DFT results

With r²SCAN+rVV10, we obtain for rhombohedral strontium lanthanum oxide Sr2LaO3 (R-3m) a light transmittance τv of a layer of thickness 10 nm under daylight illumination of 84 %, a localized surface plasmon resonance quality factor −ε1/ε2 at 633 nm of 0.00, an optical reflectivity at a wavelength of 633 nm of 9 %, a reflectance difference between polarizations at 633 nm of 12 points, an imaginary part of the interband dielectric function averaged over 800–2500 nm of 4.0 and a spectrally averaged (700–1350 nm) volume-normalised absorption of a small nanosphere in water of 9.9 μm² per μm³.

Calculations on TiSe5 (Fmm2) with r²SCAN+D4 yield a light transmittance τv of a layer of thickness 10 nm under daylight illumination of 44 %, an energy width of the hyperbolic regime of 0.00 eV, a chroma of 9, a lightness L* of 72, a CIELAB a* of 4 and a colour coordinate b* of 8.